First-principles data

## InGeWO6 in P4_2nm
r²SCAN+U results
highest phonon frequency: 836 cm-1
mean phonon frequency: 392 cm-1
Debye temperature of the mean phonon frequency: 752 K
widest phonon gap: 22 cm-1
zero point energy: 72.9 meV/atom
isochoric specific heat at 298 K: 0.352 J/(g K)

## BaFeF5 in P2_1/c, at 300 kelvin
r²SCAN+U results
median free path (heat carriers): 12 nm
median speed (heat carriers): 2.0 km/s
median lifetime (heat carriers): 5.4 ps

## Sn2P2Se6 in P21/c
r²SCAN+rVV10 and r²SCAN results
electron Frohlich coupling: 1.92
electron polaron binding: 29 meV
electron polaron mass: 0.83 m_e
hole Frohlich coupling: 1.95
hole polaron binding: 30 meV
hole polaron mass: 0.97 m_e

## SrNiF4 in Cmc2_1
r²SCAN+U and HSE06 results
elastic constant (C44): 15.1 GPa
elastic constant (C55): 47.8 GPa
elastic constant (C66): 29.5 GPa

## wurtzite MgTe in P6_3mc, Te 3d XPS peak, reference: NiTe2, in space group 164
r²SCAN results
binding energy from the valence band top: 571.53 eV
binding energy shift: -1.09 eV
initial state part of the shift: -2.56 eV
screening part of the shift: 1.46 eV

## Nb10Ge7 in P-31m
r²SCAN results
highest phonon energy: 39 meV

## Ba3SrBiO6 in R-3
r²SCAN results
static dielectric constant: 25.5

## Mg2SnSiN4 in I-42m
r²SCAN results
highest phonon frequency: 864 cm-1
highest longitudinal phonon frequency at gamma: 864 cm-1
mean phonon frequency: 462 cm-1
Debye temperature of the mean phonon frequency: 886 K
widest phonon gap: 58 cm-1
zero point energy: 85.8 meV/atom